Calculated properties

compound & symmetry & system & theory & remark & result \\
\hline
AlGa2As3 & P3m1 & neutral interstitial arsenic, vs. pure elements, 24 atoms/cell & DFT (LDA) & doubtful: it includes the strain energy of another functional's geometry & E_form 3.2 eV \\
alpha′-InAg3 & Pm-3m & (111) slab, 4.8 Å thin film & PET-OMat-S (machine-learned potential) & - & E_surf 0.6 J m⁻² \\
ordered Zr0.5Ti0.5O2 & P21212 & (010) slab, 12.8 Å thin film & HSE03 & - & VBM depth below vacuum 7.5 eV \\
ordered Sn0.25Si0.25Ge0.5 & P-4m2 & - & DFT-PBEsol & - & density of states N(E) averaged over approximately EF ± 0.4 eV 0.048 states/eV per atom; mixing energy relative to SiGe and SnGe in the F-43m structure 41.95 meV per atom \\